Calculated properties

[PBE+D3(BJ)] S8TaW3 (Cm, #8), biaxial ε_∥ = +2%, (100) plane: first-shell Ta bond distance (max.) = 2.485 angstrom, strain perpendicular to the (100) plane = -0.737 %